Simulation summary

Li9Rh4Cd2In5 (space group R3m) | r2SCAN+rVV10 | magnetic moment per atom 0.00 Bohr magnetons per atom
Ir2 Nb1 Sb1 Sn2 (space group P3m1) | DFT (r2SCAN) | calculated E$_{gap}$ 0.00 eV
Ra1 Sc2 Se4 (space group Pnma) | hybrid DFT (HSE06) | calculated E$_{gap}$ 1.83 eV
La3 Sc1 Se6 (space group R$\bar{3}$c) | hybrid DFT (HSE06) | calculated minimum direct band gap 1.87 eV
Na2CuFeO4 (space group I-4) | r2SCAN+U | calculated density 4.03 g/cm3 | energy above the convex hull of competing phases 118 meV per atom
F8 Ge1 Hf1 (space group Cccm) | hybrid DFT (HSE06) | calculated minimum direct band gap 8.55 eV
Cs2ZnBrCl3 (space group Pnma) | HSEsol | calculated E$_{gap}$ 5.81 eV
Mg4 Rb1 Sb3 (space group P4/mmm) | DFT (r2SCAN) | mean atomic volume 31.4 A^3/atom
Cu3Mn4F14 (space group P3) | DFT (r2SCAN) | calculated density 4.38 g/cm3 | energy above the convex hull of competing phases 55 meV per atom | E$_{coh}$ 4.15 eV per atom
Cl2 In1 Tl1 (space group P2$_1$) | r2SCAN+rVV10 | heat of formation -1.09 eV per atom
Cr1 F6 K2 Li1 (space group Fm$\bar{3}$m) | r2SCAN+rVV10 | calculated minimum direct band gap 3.66 eV
F2 Mn1 O1 (space group C2/c) | r2SCAN+U | maximum local magnetic moment 2.96 μB | saturation magnetisation μ_0M_s 0.79 T | magnitude of the spin polarization at the Fermi level 100 % | energy of the lowest non-ferromagnetic order relative to the ferromagnetic state 105.9 meV per magnetic atom